Simulation summary

With r²SCAN, we obtain for AlGa11 (Cm) a mean Ga–neighbor distance (6 nearest neighbors) of 2.629 angstrom and a mean Al–neighbor distance (6 nearest neighbors) of 2.612 angstrom. With r²SCAN, we obtain for Ga2Si2O7 (C2/m) a mean Ga–neighbor distance (6 nearest neighbors) of 2.020 angstrom.